Calculated properties

| Formula | System | Functional | Remark | Result |
|---|---|---|---|---|
| a-InGaZnO (In:Ga:Zn = 1:3:2) | Ga atom (bonded to 4 O; 2.55 Å from the defect) at an O vacancy holding two H (charge 0; as two H on metals; the missing O was bonded to 2 Ga and 1 Zn; nearest metals Ga at 1.9 Å, Ga at 2.0 Å, Zn at 2.2 Å, Ga at 3.1 Å and Ga at 3.2 Å) | LAK on r²SCAN geometries | such values missed their lab check; a learned potential made the glass; the sign means little, as η is near 1 | C_Q(⁷¹Ga) 8.9 MHz |
| InGaZnO4 quenched into the amorphous state at 270 K ps⁻¹ | Ga atom (bonded to 5 O; 3.14 Å from the defect) at interstitial H (charge +1; as a hydroxyl; nearest metals Ga at 2.4 Å, Zn at 2.6 Å, Ga at 2.6 Å, In at 2.7 Å and In at 2.7 Å) | HSE06 on r²SCAN geometries | such values missed their lab check; a learned potential made the glass | C_Q(⁷¹Ga) 17.1 MHz |
| Ga2O3 in the amorphous phase | Ga atom (bonded to 5 O; 3.80 Å from the defect) at interstitial H (charge +1; as a hydroxyl; nearest metals Ga at 2.4 Å, Ga at 2.5 Å, Ga at 3.0 Å, Ga at 3.3 Å and Ga at 3.4 Å) | r²SCAN | such values missed their lab check; a learned potential made the glass | C_Q(⁷¹Ga) -7.4 MHz; asymmetry parameter η of the electric field gradient tensor 0.78 |
| a-InGaZnO (In:Ga:Zn = 2:2:1) | Ga atom (bonded to 4 O at 1.80 to 1.87 Å), quenched, defect-free, sample ID 4 | r²SCAN with semicore states | such values missed their lab check; a learned potential made the glass | C_Q(⁷¹Ga) 14.8 MHz |